Calculated properties

formula; space group; case; experiment; functional; remark; result
Hf₂TaSe₃Te₃; P3m1, No. 156; neutral v_Se center (site 2 of 3), periodic cell with 36 atoms; -; TM; -; density of states N(E) averaged over approximately EF ± 0.4 eV 0.477 states/eV per atom
MnCo₂Al; P4/mmm, No. 123; neutral Co_Al center, periodic cell with 32 atoms; -; r²SCAN; -; "density of states N(E) averaged over approximately EF ± 0.4 eV 0.592 states/eV per atom; spin polarization around the Fermi energy 20.54 %; net magnetic moment of the simulation cell (spin only) 38.33 μB; maximum atom-resolved spin moment 3.046 μB"
Al₃BAs₃P; Cm, No. 8; -; -; GFN1-xTB (tight binding); -; "Voigt–Reuss–Hill shear modulus 37.97 GPa; Hill-averaged Young's modulus 98.56 GPa; highest Gamma-point phonon wavenumber of the calculated cell 564.0 cm-1; ΔE_mix vs. Cm Al₃BAs₄ and Cm Al₃BP₄ -28.84 meV atom⁻¹; Voigt-Reuss-Hill Poisson ratio ν_VRH 0.298; Vickers hardness HV from an empirical formula 5.733 GPa"
CaSnGeP₂; R3m, No. 160; -; -; HSE; -; "strong-absorption edge at α = 10 × 10⁴ cm⁻¹ 1.100 eV; optical reflectivity at a wavelength of 589 nm 44.63 %; imaginary refractive index (589 nm) 1.659; index of refraction n for 193 nm light 0.615; imaginary refractive index (193 nm) 2.430"
tetragonal YNbO₄(101); -; slab thickness = 14.0 Å; -; HSE12s; doubtful: it includes the strain energy of another functional's geometry; E_surf 1.18 J/m^2
K3PdH5; P4/mbm; Ag substituting for K (10-fold site), 1 in 12; -; GGA-PBEsol; -; "calculated largest energy gap near the Fermi level 2.886 eV; calculated ε(lowest unoccupied) − ε(highest occupied) 2.886 eV"
Mg2Si; Fm-3m; -; a = 6.338 Å (cubic); GGA-PBEsol; -; unit-cell parameter a 6.322 angstrom
ZnMo₂O₇; P2₁, No. 4; W_Mo center (site 1 of 2), 25% W doping; -; GGA-PBEsol; -; "unit-cell parameter a 5.927 angstrom; unit-cell parameter c 8.005 angstrom; ⟨d⟩ from the doped site to its 4 NNs 1.780 angstrom; lattice volume change on a per-atom basis 0.248 %"